WTiSSe3 in C2/m, no. 12
functional: r2SCAN+D3(BJ)
volume: 20.6 Å³/atom

Hf3Pt2NiAl3 in P-62m, +1.6% uniaxial strain along [0001]
functional: HSEsol
calculated band gap: 0.00 eV

Li3GdSb2 in P-3m1, no. 164
functional: PBEsol+SOC
magnetic moment: 1.15 μB/atom

InAl3NSb3 in R3m
functional: r²SCAN
formation energy: -0.12 eV/atom

Cd2InBiO6 in R3
functional: rMGGAC
calculated band gap: 0.87 eV

tetra-auricupride (AuCu), +1.6% uniaxial strain along [110], other dimensions held
functional: HSEsol
calculated band gap: 0.00 eV

ordered Cd0.75Zn0.25Se0.5Te0.5 in R3m, no. 160
functional: Stillinger-Weber (force field)
elastic constant C44: 21.99 GPa
Poisson's ratio (Hill average): 0.290
longitudinal speed of sound in a polycrystal: 3.764 km/s
transverse speed of sound in a polycrystal: 2.048 km/s
elastic Debye temperature: 220.5 K

PtO in F-43m, no. 216
functional: SCAN
remark: doubtful: it includes the strain energy of another functional's geometry
energy relative to the P42/m structure: 1020 meV/atom